Simulation summary

- low-density amorphous structure of InGaZnO4 at 5.24 grams per cubic centimetre, O atom (bonded to 1 In, 1 Ga and 1 Zn; 3.65 Å from the defect) at interstitial H (charge +1; as a hydroxyl; nearest metals In at 2.6 Å, In at 2.7 Å, In at 2.7 Å, Zn at 2.7 Å and Zn at 3.6 Å): r2SCAN (remark: not checked against measurements; a learned potential made the glass; without the cell's charged background, about 0.2 eV higher per unit of positive charge; with the core hole its sign may differ) O 1s binding energy shift in the initial-state approximation, relative to the O mean in the pristine film 0.42 eV, change in the atom's initial-state O 1s binding energy on introducing the defect 0.03 eV